DFT results

At the r2SCAN level, BaLaScRuSiO3 in P4/nmm shows a bulk modulus K of 123 GPa.
According to r2SCAN, the (0001) facet of GaCu$_{6}$Ni$_{5}$ in P6$_{3}$ has a non-dissociative H$_{2}$ adsorption energy with the r2SCAN functional of -0.21 eV.
At the LAK level, Al$_{3}$Be$_{12}$Mg$_{12}$Si$_{22}$P$_{47}$ in P1 shows a formation energy from the elements of -0.4 eV atom⁻¹.
According to learned potential, on a structure that it relaxed and DFT didn't, the (013) facet of Nd$_{2}$Se$_{3}$ (neodymium(III) selenide) in Pnma has a machine-learning force field (MLFF) adsorption energy ΔE$_{ads}$ of O at a geometry relaxed only with the MLFF of 0.30 eV, a machine-learning force field (MLFF) adsorption energy ΔE$_{ads}$ of S at a geometry relaxed only with the MLFF of -0.45 eV and an E$_{ads}$(O) − E$_{ads}$(S) from an MLIP (MLIP-relaxed structure, no DFT relaxation) of 0.75 eV.